Simulation summary

According to DFT (PBEsol), Al6P5As (P-4m2, tetragonal) has a wavenumber of the lowest-lying optical phonon at the Brillouin zone centre (negative if imaginary) of 76.46 1/cm and a mean electronic dielectric constant ε_∞ of 8.518. According to r2SCAN meta-GGA, the hafnium titanium vanadium nitride HfTi2V2N5 (R-3m, rhombohedral) has an atomic volume of 9.6 Å^3/atom. According to DFT (PBE), the tungsten vanadium oxide WVO4 (P21/c, monoclinic) has a density of states within about 0.4 eV of the Fermi energy of 0.554 states/eV per atom, a spin polarization P close to the Fermi level of 27.16 % and a largest local magnetic moment (spin contribution) of 1.812 μB. At the DFT (PBE) level, Fe (I4/mmm, tetragonal) shows a density of states within about 0.4 eV of the Fermi energy of 1.259 states/eV per atom and a largest local magnetic moment (spin contribution) of 1.548 μB. Experiment gives Fe (γ, Fm-3m) an ordered moment of 0.7 μB (for Fe, neutron diffraction).